Simulation summary

At the DFT-PBEsol level, N on the O site (N_O) in NiO (nickel oxide) (R-3m) (1 of 14 replaced) shows a total magnetization of the cell of 0.956 μ_B and a largest local magnetic moment (spin contribution) of 1.248 μ_B. According to DFT-r2SCAN, Zr3HfSe2S6 (C2) has an average distance from S to its 3 nearest neighbors of 2.557 Å and an average distance from Se to its 3 nearest neighbors of 2.626 Å. At the DFT-PBEsol level, an isolated sheet of GaInS2 (R3m) (number of layers: 1) shows a directionally averaged hole effective mass (harmonic mean) of 3.282 m_e. At the DFT-PBE level, a sheet of Cr2I3Br3 shows a magnetic moment of 0.8 Bohr magnetons per atom. According to DFT-r2SCAN, Sn on the Sb site (Sn_Sb) (next to 4 Al) in Al3GaPSb2As (Pm) (1 of 8 replaced) has a ΔE_sub of 1.4 eV. According to DFT-PBEsol, a (10-11) slab of ilmenite-type magnesium metagermanate (8.2 Å thick layer) has an ionisation energy of 5.9 eV. According to DFT-r2SCAN, Ga on the Al site (Ga_Al) (14-fold site) in Al8Mn4Zr (I4/mmm) (6.25% Ga doping) has a lattice parameter along the a axis of 8.634 Å, a unit-cell edge length c of 4.844 Å, an avg. dopant–NN distance (14 neighbors) of 2.827 Å and a relative change in mean atomic volume of -0.023 %. At the r2SCAN+rVV10 level, Bi on the Sb site (Bi_Sb) (site 3 of 4) in Ge2Sb4SeTe7 (P1) (1 of 8 replaced) shows a ΔE_sub of -0.3 eV. According to DFT-PBEsol, a (110) slab of Ni2CoMn (Pmmm) (8.1 Å thick layer) (remark: not the ground state) has a work function φ of 5.0 eV. At the DFT-PBE level, Ge3CSi16 (P1) shows a conduction-band effective mass of 0.29 m_e. At the DFT-PBEsol level, AlZnMn2 (P4/mmm) shows a heat of formation of -0.1 eV/atom. According to PET-MAD-S 1.6 (machine-learned potential), P on the Si site (P_Si) in Ge7Si (Amm2) (1 of 4 replaced) has a ΔE_sub of 0.5 eV. According to HSE06@PBE, the (100) surface of Pb5Se4Te (C2/m) (18.9 Å film) has an electron affinity χ of 3.8 eV. At the DFT-PBEsol level, a (11-20) slab of GaInAsBi (R3m) (4.5 Å thick layer) shows an ionisation energy of 4.6 eV. According to PBE+D3(BJ), a neutral O-site vacancy (V_O) (next to 1 Mg and 3 Zn) in ZnMgO2 (P3m1) (36-atom simulation cell, with respect to the elemental phases) (remark: doubtful: it includes the strain energy of another functional's geometry) has a ΔEf of 4.1 eV. According to r2SCAN+D3(BJ), Na8TiSn3O12 (C2) (remark: doubtful: it includes the strain energy of another functional's geometry) has a mixing enthalpy with respect to C2/c Na2TiO3 and C2/c Na2SnO3 of 13.22 meV atom⁻¹.